[r²SCAN+rVV10] hexagonal AlN(10-10) on top of hexagonal PbI2(0001) [4H polytype]: W_sep = 0.342 J m⁻², d_min (film–substrate) = 2.89 Å, interface dipole potential step ΔV = 0.628 eV
[r²SCAN+rVV10] cubic SrTl(110) on top of β-ZrMo2O8(001) (remark: this method failed a lab check: work of separation): W_sep = 1.72 J m⁻²
[r²SCAN+rVV10] P42/mnm IrO2(100) on Pnma NiGe(101), fit 3: W_sep = 2.64 J m⁻², d_min (film–substrate) = 1.77 Å, Φ(IrO2) − Φ(NiGe) = 1.43 eV
[r²SCAN+rVV10] cubic TiRu(110) on top of cubic NaF(100), fit 2 (remark: this method failed a lab check: work of separation): W_sep = 0.672 J m⁻²